Calculated properties

* Co2Al9 (101) (P2_1/c)/V3Sn (111) (Pm-3n) stack: r²SCAN+rVV10 (remark: the work of separation and contact potential missed their lab checks) contact potential difference (CPD) 0.17 eV
* amorphous W60Ni23Mo17: r2SCAN (remark: a learned potential made the glass) modulus of elasticity 172.202 GPa
* cuprous oxide (111) (Pn-3m)/Sb2TeSe2 (0001) (R3m) stack: r²SCAN+rVV10 interfacial dipole 0.61 eV
* C2H8Cl3MnN [#14]: r2SCAN mean-field transition temperature T_MF 110 K, Curie–Weiss temperature -113 K, magnon bandwidth 11 meV, maximum magnon propagation speed 5.5 km/s, lowest magnon propagation speed 0.07 km/s
* monoclinic hafnium oxide, Pb substituting for Hf (PbHf), at the defect's most favorable μ limit: r²SCAN with HSE06 band edges (remark: further charges may be stable) midgap formation energy 1.17 eV
* Mg8RuAu2 [#71]: r2SCAN ruthenium electric field gradient (V_zz) 5.46 ×10²¹ V/m², gold electric field gradient (V_zz) 3.62 ×10²¹ V/m², asymmetry parameter of the electric field gradient at Au 0.84
* alpha-Ga4GeO8 [C2/m], Sb on Ge's site, in the growth that favours it most: r²SCAN with HSE06 band edges (remark: further charges may be stable) midgap formation energy -0.59 eV
* BaMgIrIn2 [P4/mmm]: r2SCAN iridium electric field gradient (V_zz) 5.43 ×10²¹ V/m², asymmetry parameter of the electric field gradient at Ir 0.00, magnitude of the Ir quadrupole coupling constant 107 MHz, highest zero-field quadrupole resonance frequency of the Ir nuclei 53.6 MHz
* Ba3AuZn3 [#12], 197Au Mössbauer effect: r2SCAN quadrupole splitting ΔE_Q of Au 2.05 mm/s, gold electric field gradient (V_zz) 18.0 ×10²¹ V/m², asymmetry parameter of the electric field gradient at Au 0.66
* ZnMoTeO6 [#18], Nb substituting for Mo (NbMo), at the defect's most favorable μ limit: r²SCAN+rVV10 with HSE06 band edges midgap formation energy 1.19 eV
* CsHgScTe3 [#63]: r²SCAN+rVV10 mercury electric field gradient (V_zz) -12.0 ×10²¹ V/m², asymmetry parameter of the electric field gradient at Hg 0.77
* Lu2CCl2 [R-3m]: r²SCAN with spin–orbit coupling (remark: The undoped crystal's own electrons and holes change the coefficient by 10 μV/K or more up to 10¹⁹ per cm³ at 900 K, and the second set's often at heavier doping and lower temperature too. Those values hang on the gap, and on giving electrons and holes the same relaxation time. r2SCAN usually makes a gap too narrow. HSE06 gives these bands a gap of 1.68 eV) Seebeck coefficient along c at zero doping and T = 600 K 23 uV/K, Seebeck coefficient along c at zero doping and T = 900 K -35 uV/K
* Sr3SnTe4 [P4/mmm]: r²SCAN+rVV10 shifted to the HSE06 gap refractive index at 589 nm 2.46
* bixbyite indium oxide, In interstitial (In(i)), at the defect's most favorable μ limit: r²SCAN with HSE06 band edges (remark: further charges may be stable) midgap formation energy -0.27 eV
* HfCoRh2 [#123]: r²SCAN with spin–orbit coupling anisotropy constant K 0.18 MJ/m³, magnetic anisotropy energy (MAE) 0.066 meV per magnetic atom
* Bi2Ge2S5 [P-3m1], electrons: r²SCAN with spin–orbit coupling (remark: The undoped crystal's own electrons and holes change the coefficient by 10 μV/K or more up to 10¹⁹ per cm³ at 600 K and up to 10²⁰ at 900 K, and the second set's often at heavier doping and lower temperature too. Those values, of which some even have their sign reversed, hang on the gap, and on giving electrons and holes the same relaxation time. r2SCAN usually makes a gap too narrow. HSE06 gives these bands a gap of 0.62 eV) maximum power factor per unit relaxation time (PF/τ) for Seebeck magnitudes ≥ 100 μV/K at room temperature 2.5 ×10¹⁰ W/(m K² s), maximum power factor per unit relaxation time (PF/τ) for Seebeck magnitudes ≥ 100 μV/K at 900 K 18 ×10¹⁰ W/(m K² s)
* Mn2CrSe6 [#12]: r²SCAN with spin–orbit coupling μ_orb of Mn (spins ∥ [1 0 −2]) 0.028 μ_B, μ_orb of Cr (spins ∥ [1 0 −2]) -0.012 μ_B, Mn orbital magnetic moment (spin quantization axis along b) 0.029 μ_B, Cr orbital magnetic moment (spin quantization axis along b) -0.009 μ_B
* MnPt2Au [#123], 197Au Mössbauer effect: r2SCAN quadrupole splitting ΔE_Q of Au -0.99 mm/s, gold electric field gradient (V_zz) -9.33 ×10²¹ V/m², asymmetry parameter of the electric field gradient at Au 0.00
* Ba2HfSe2S2 [#139], holes: r²SCAN with spin–orbit coupling (remark: The undoped crystal's own electrons and holes change the coefficient by 10 μV/K or more up to 10¹⁹ per cm³ at 900 K, and the second set's often at heavier doping and lower temperature too. Those values hang on the gap, and on giving electrons and holes the same relaxation time. r2SCAN usually makes a gap too narrow. HSE06 gives these bands a gap of 1.27 eV) maximum power factor per unit relaxation time (PF/τ) for Seebeck magnitudes ≥ 100 μV/K at room temperature 16 ×10¹⁰ W/(m K² s)
* γ-copper(I) iodide [#216], geometry from r2SCAN plus rVV10 nonlocal correlation: G₀W₀@PBE calculated direct gap E_g^dir 2.81 eV; vs measured: band gap 3.1 eV (γ, direct)
* NaCl-type lithium iodide: PBE maximum phonon frequency at Γ with the non-analytical term correction 268 cm^-1, LO phonon frequency at Γ 268 cm^-1
* a-GaTe9: r²SCAN with HSE06's shift calculated E_g (Tauc) 0.733 eV
* Li2GeO3 (lithium metagermanate) [#36], Al substituting for Ge (AlGe), at the defect's most favorable μ limit: r²SCAN with HSE06 band edges formation energy at the VBM for charge state 0 2.05 eV, formation energy at the VBM for charge state -1 3.86 eV
* black phosphorus [#64], P vacancy (VP): HSE06 (0/−) charge transition level below the CBM 0.51 eV